{"compound": "tetragonal LaZn2PN4", "space_group": "I-42m", "method": "HSE06 with spin-orbit coupling where it matters, at 300 K", "density of states effective mass for electrons m_de with the HSE06 hybrid functional [mₑ]": 0.33}
{"compound": "La8Hf15Ir16Cu", "space_group": "P-4m2", "method": "PBEsol", "shear modulus μ [GPa]": 27, "modulus of elasticity [GPa]": 77}
{"compound": "tetragonal U2Ni2Sn", "space_group": "P4/mbm", "method": "r2SCAN", "formation energy from the elements [eV atom⁻¹]": -0.27}
{"compound": "orthorhombic LuThNi10", "space_group": "Pmmm", "method": "r2SCAN", "shear modulus μ [GPa]": 74, "modulus of elasticity [GPa]": 195}
{"compound": "In2SnO5", "space_group": "Cmcm", "method": "HSE06", "computed VBM–CBM gap [eV]": 2.98}
{"compound": "orthorhombic InS", "method": "vdW-DF3-opt2", "computed VBM–CBM gap [eV]": 0.74, "experiment": "band gap = 2.07 eV (orthorhombic, 4.2 K)"}
{"compound": "tetragonal AgHg2AlSe4", "space_group": "I-42m", "method": "r²SCAN+rVV10", "computed VBM–CBM gap [eV]": 0.42}
{"compound": "Sc2GeTe4", "space_group": "C2/m", "method": "PBEsol", "magnetization M [μB/atom]": 0.00}
{"compound": "L12 Cu3Al", "space_group": "Pm-3m", "system": "interstitial He", "method": "r2SCAN", "E_b of one added He atom [eV]": -4.27, "volume change on inserting one He atom [Å³]": 11.9, "change in the cell's net magnetic moment due to a single helium interstitial [μB]": 0.00}
{"compound": "monoclinic In4Se3S2 (20-1)", "space_group": "C2/m", "method": "r²SCAN+rVV10", "specific surface energy [J m⁻²]": 0.36}
{"compound": "monoclinic KCr3O8", "space_group": "C2/m", "method": "HSE06", "magnetization M [μB/atom]": 0.00}
{"compound": "tetragonal Mn31CrN32", "space_group": "I4/mmm", "method": "r2SCAN", "magnetization M [μB/atom]": 0.01}